Computed values

a-O0.6667Ti0.3333, hydrogen substitutional on oxygen (HO), mean value for the sites sampled | HSE06 (remark: this method missed its lab check; a learned potential made the glass) | vertical level above valence band (charge 0 to +1): 2.60 eV | vertical level below conduction band (charge 0 to +1): 1.64 eV
a-O0.75W0.25, holes trapped by the film itself, mean value for the sites sampled | HSE06 (remark: this method missed its lab check; a learned potential made the glass) | vertical level above valence band (charge +1 to 0): 2.89 eV | vertical level below conduction band (charge +1 to 0): 0.88 eV